With HSE06, we obtain for RbKSb2S4 [#5] (-0.8% biaxial strain parallel to (001)) a calculated smallest valence-to-conduction band gap at the same k-point of 2.484 eV, an elastic strain energy of 0.360 meV atom⁻¹ and an average of the two in-plane principal stresses (tension taken as positive) of -0.224 GPa.

With DD-RSH-CAM, we obtain for AlB3N4 [P-43m] (-1% uniaxial strain along [110]) a calculated smallest valence-to-conduction band gap at the same k-point of 5.733 eV.